Simulation summary

We ran DFT-PBE on Ga3AlSb3As (R3m) (remark: doubtful) and found that its mean density of states in a window of roughly ±0.2 eV centred on E_F is 0.034 states/eV per atom.
When Y4AgHg2In (No. 166) is calculated with r2SCAN+SOC, the mean density of states in a window of roughly ±0.2 eV centred on E_F is 0.730 states/eV per atom.
When AlBN2 (No. 156) (-4.5% isotropic strain within the (0001) plane) is calculated with DFT-PBEsol, the unit-cell parameter a is 2.723 Å, the length of lattice vector c is 4.741 Å, the crystallographic density D_x is 3.590 g/cm³, the mean NN distance is 1.615 Å, the smallest first-neighbour distance of nitrogen is 1.517 Å and the longest N–neighbour distance in the first coordination sphere is 1.887 Å.
When ZnP2O6 (No. 9) (uniaxial [100] strain of -1%) is calculated with DFT (LDA), the calculated smallest valence-to-conduction band gap at the same k-point is 4.796 eV.
When BeSc2P2Te (P-6m2) is calculated with DFT-PBE (remark: doubtful: the cell is unstable against strain in DFT), the C11 is 84.12 GPa, the C12 is 39.57 GPa, the C13 is 45.44 GPa, the C33 is 127.5 GPa and the C44 is -9.69 GPa.
When Sc2TiFeO6 (Amm2) is calculated with MACE-MPA-0 (machine-learned potential), the incompressibility is 96 GPa.
When Sn2Zr2SSe7 (P3m1) is calculated with rev-vdW-DF2, the volume is 25.4 Å³ per atom.
We ran DFT (LDA) on β-Sn3N4 and found that its C33 is 270.4 GPa and its C44 is 34.31 GPa.
When HfSi3C4 (No. 156) (under 10 GPa pressure) is calculated with DFT (r2SCAN), the unit-cell parameter a is 3.128 Å, the length of lattice vector c is 21.00 Å, the crystallographic density D_x is 5.802 g/cm³, the mean NN distance is 1.904 Å, the smallest first-neighbour distance of carbon is 1.844 Å and the longest C–neighbour distance in the first coordination sphere is 2.140 Å.
We ran PET-MAD-S 1.6 (machine-learned potential) on K2MgF2Cl2 (No. 139) (remark: without LO-TO splitting) and found that its maximum zone-center phonon frequency (no LO-TO splitting) is 556 cm^-1.
When WMo3S8 (No. 44) (shear strain of +3.6% between the [100] and [001] directions) is calculated with PBE+D3(BJ), the mean NN distance is 2.387 Å, the smallest first-neighbour distance of molybdenum is 2.385 Å and the longest Mo–neighbour distance in the first coordination sphere is 2.415 Å.
When a nanosheet of GaSe (uniaxial strain of +0.8% parallel to the shortest primitive vector) is calculated with DFT-PBEsol, the calculated energy gap is 2.03 eV.